r²SCAN run on Ge1 Ni1 Si2 Sr1 [I4mm] finished: avg. Bader vol. (Sr) = 16.9 Å^3, avg. Bader vol. (Ni) = 15.7 Å^3, avg. Bader vol. (Ge) = 20.9 Å^3, avg. Bader vol. (Si) = 17.4 Å^3
r²SCAN run on Fe1 Mn3 N1 [Pm3̄m] finished: avg. Bader vol. (Mn) = 11.7 Å^3, avg. Bader vol. (Fe) = 15.5 Å^3, avg. Bader vol. (N) = 9.2 Å^3
r²SCAN run on Ca3 Pd1 Zn2 [Pnma] finished: avg. Bader vol. (Ca) = 16.8 Å^3, avg. Bader vol. (Pd) = 31.9 Å^3, avg. Bader vol. (Zn) = 36.8 Å^3
r²SCAN run on Pd12 Sn7 Y2 [P3̄] finished: avg. Bader vol. (Y) = 16.8 Å^3, avg. Bader vol. (Pd) = 19.6 Å^3, avg. Bader vol. (Sn) = 18.9 Å^3
r²SCAN run on ScTiS3 [C2/m] finished: avg. Bader vol. (Sc) = 9.9 Å^3, avg. Bader vol. (Ti) = 9.5 Å^3, avg. Bader vol. (S) = 26.1 Å^3
r²SCAN run on Au2 Si2 Tb1 [I4/mmm] finished: avg. Bader vol. (Tb) = 17.3 Å^3, avg. Bader vol. (Au) = 21.6 Å^3, avg. Bader vol. (Si) = 15.6 Å^3
r²SCAN run on NH₄Y(SO₄)₂·H₂O [P2₁/c] finished: avg. Bader vol. (N) = 14.9 Å^3, avg. Bader vol. (H) = 2.4 Å^3, avg. Bader vol. (Y) = 12.1 Å^3, avg. Bader vol. (S) = 3.4 Å^3, avg. Bader vol. (O) = 15.5 Å^3
r²SCAN run on Ba1 H2 O10 V2 Zn3 [R3̄m] finished: avg. Bader vol. (Ba) = 25.5 Å^3, avg. Bader vol. (Zn) = 8.6 Å^3, avg. Bader vol. (V) = 7.5 Å^3, avg. Bader vol. (O) = 14.4 Å^3, avg. Bader vol. (H) = 1.3 Å^3
r²SCAN run on Ca5 Mg1 [P4/mmm] finished: avg. Bader vol. (Ca) = 35.6 Å^3, avg. Bader vol. (Mg) = 58.0 Å^3
r²SCAN run on Pd1 Sb1 Ti1 [Pnma] finished: avg. Bader vol. (Ti) = 12.1 Å^3, avg. Bader vol. (Pd) = 19.0 Å^3, avg. Bader vol. (Sb) = 24.0 Å^3
r²SCAN+U+rVV10 run on VO(SO4)·3H2O [P21/c] finished: avg. Bader vol. (V) = 7.5 Å^3, avg. Bader vol. (H) = 1.6 Å^3, avg. Bader vol. (S) = 3.4 Å^3, avg. Bader vol. (O) = 16.0 Å^3
r²SCAN run on Ca1 Pt1 [P6₃/mmc] finished: avg. Bader vol. (Ca) = 14.2 Å^3, avg. Bader vol. (Pt) = 34.0 Å^3